First-principles data

mBEEF run on Si₆GeC₅ [P31m] finished: energy of mixing from SiC and SiGe in the P63mc structure = 225.4 meV/atom